Q: What does r2SCAN give for an ordered alloy with Zr on 1 of 16 Ru sites in Ru [P6_3/mmc, No. 194] (Ru15Zr (P-6m2), uncharged cell, stretched in the [0001] direction with all other strains free to relax) (remark: run without spin, though a magnetic state lies lower at the highest stress)?
A: The spacing of the Ru-Ru neighbours stretched most by the load at 10% strain in tension is 2.919 Å, the spacing of the Ru-Ru neighbours stretched most by the load at 11.2% strain in tension is 2.992 Å, the spacing of the Ru-Ru neighbours stretched most by the load at 12.5% strain in tension is 3.053 Å and the spacing of the Ru-Ru neighbours stretched most by the load at 15% strain in tension is 3.153 Å.